Calculated properties

According to transition-state theory on rev-vdW-DF2//r²SCAN+rVV10, bis(cyclopentadienyl)nickel adsorbed on methyl-functionalized amorphous SiO2 (model of SiOCH) with 2.8 Si-CH3/nm² and 1.4 OH/nm² (in-plane cell area 1.45 nm², pressure of the gas 10 Pa) (remark: not checked against measurements; one patch of a glass that a learned potential made; the slab may have a lower form) has a base-10 logarithm of the equilibrium fractional coverage of the intact adsorbate at 250 °C, without reactions of -8.0. At the HSE06-D3(BJ)//r²SCAN+rVV10 level, the reaction Ru(acac)3 → Ru(acac)2* + acac* (Ru(acac)3 = tris(acetylacetonato)ruthenium) on amorphous Al2O3 with 7.2 OH per nm² (2.22 nm² cell) (remark: r2SCAN+rVV10 missed its lab check on barriers; a lower, reacted state exists; one patch of a glass that a learned potential made; the slab has a lower form) shows an ETS − EIS, with the adsorbed state as initial state (IS) of 2.09 eV. At the transition-state theory on rev-vdW-DF2//r²SCAN+rVV10 level, bis(ethylcyclopentadienyl)ruthenium adsorbed on a full inhibitor layer of (dimethylamino)trimethylsilane (bound by SiMe3(NMe2) + H* → SiC3H9* + C2H7N; 2.7 per nm²), less one molecule per cell, on OH-terminated a-MoO3 (4.1 OH/nm²) as a model for molybdenum native oxide (supercell area of 1.46 nm²) (remark: not checked against measurements; one patch of a glass that a learned potential made; with estimated vibrations) shows an Arrhenius activation energy of molecular desorption at 250 °C of 0.96 eV, a log10 of the molecular desorption rate constant in s⁻¹ at 150 °C of 6.8, a log10 of the molecular desorption rate constant in s⁻¹ at 250 °C of 9.0 and a log10 of the molecular desorption rate constant in s⁻¹ at 350 °C of 10.5. According to rev-vdW-DF2//r²SCAN+rVV10, the reaction [C6H6N]* + HfCl4 → Cl* + [C6H6N]HfCl3 at a full inhibitor layer of aniline (bound by aniline + OH* → C6H6N* + H2O; 4.6 per nm²) on OH-terminated monoclinic HfO2(-111) (2.3 terminal and 2.3 bridging OH nm⁻²) (supercell area of 1.31 nm²) (remark: not checked against measurements; a higher saddle may lie on the way; an unconfirmed saddle) has an ETS relative to the separated reactants of 2.66 eV and an ETS − EIS, with the adsorbed state as initial state (IS) of 2.96 eV.